Calculated properties

## Mn2YB2 (I4/mmm)
r²SCAN results
density of states within about 0.4 eV of the Fermi level: 0.449 states/eV per atom
spin polarisation near the Fermi level: -18.12 %
largest spin moment on one atom: 2.207 μB